First-principles data

formula	space group	theory	remark	alloy formation enthalpy from the P-3m1 parent compounds HfS2 and SnS2 [meV/atom]
Hf3SnS8	P-3m1	DFT (LDA)	doubtful: it includes the strain energy of another functional's geometry	51.83